DFT results

Nb2Cu in P4/nmm was studied in DFT (r2SCAN), where its volumetric mass density equals 8.59 g/cc, its energy relative to competing phases equals 58 meV per atom, its crystal binding energy relative to isolated atoms equals 5.52 eV/atom and its density of states at the Fermi level equals 0.70 per eV per atom.
Within phonons at Γ and the response to a field (r2SCAN+rVV10), ordered ZnSe0.25S0.75 in R3m, rhombohedral is found to have a static permittivity entered in the AMSET transport calculation of 8.7 and a ħω_po of 40 meV.
MoSc3N4 in I-43m, cubic was studied in DFT (r2SCAN), where its volumetric mass density equals 5.47 g/cc, its energy relative to competing phases equals -35 meV per atom and its crystal binding energy relative to isolated atoms equals 6.41 eV/atom.
ordered Hg0.75Zn0.25S in P-43m, cubic was studied in r2SCAN+rVV10, where its ΔE_f equals -0.38 eV/atom.